Simulation summary

* double perovskite La2CoPtO6: r2SCAN+U bulk/shear modulus ratio 3.15, compressional wave velocity 5.38 km/s, shear-wave speed c_s 2.54 km/s, mean sound velocity v_m 2.86 km/s, Debye characteristic temperature 365 K, glass limit of κ_lat 1.1 W m-1 K-1
* monoclinic Na3La2AcSe6 (space group C2/m, monoclinic): r2SCAN+rVV10 out-of-plane hole effective mass (⊥ ab) 0.81 m0, hole effective mass along the a axis 2.2 m0, effective hole mass parallel to b 2.2 m0
* cubic MnRh3 (space group Pm-3m, cubic): r²SCAN largest sphere-integrated spin magnetisation 3.72 μ_B
* triclinic Ba5Zr2N6 (space group P-1, triclinic): r²SCAN bulk/shear modulus ratio 2.25, compressional wave velocity 4.14 km/s, shear-wave speed c_s 2.19 km/s, mean sound velocity v_m 2.44 km/s, Debye characteristic temperature 260 K, glass limit of κ_lat 0.61 W m-1 K-1
* Na2MgCl4 (space group Pbam): r²SCAN bulk/shear modulus ratio 2.03, compressional wave velocity 4.68 km/s, shear-wave speed c_s 2.55 km/s, mean sound velocity v_m 2.85 km/s, Debye characteristic temperature 302 K, glass limit of κ_lat 0.69 W m-1 K-1
* monoclinic CaLaFeTiO6 (space group Pc, monoclinic): r2SCAN+U pressure derivative of the band gap 0.3 meV/GPa, calculated dE_g/d ln V -0.06 eV, calculated dE_g^dir/d ln V -0.18 eV, slope of ln(magnetic moment) vs. ln(volume) 0.05, B 183 GPa
* hexagonal Mn2Cu3Sb4 (space group P6_3/mmc, hexagonal): r²SCAN resistivity–mean free path product along the worst axis 24.3 ×10⁻¹⁶ Ω m², spin polarization of the current 46 %
* monoclinic Na2Mn3Cl8 (space group C2/m, monoclinic): r2SCAN+U shifted to the HSE06 gap direct-transition absorption onset at α = 1 × 10⁴ cm⁻¹ 5.41 eV, calculated absorption edge offset above E_g 0.27 eV, direct-transition absorption onset at α = 10 × 10⁴ cm⁻¹ 6.42 eV, 589 nm absorption coefficient due to k-conserving transitions 0.00 per μm, limiting efficiency of a 0.5-micrometre-thick solar cell based on the direct absorption spectrum 0.0 %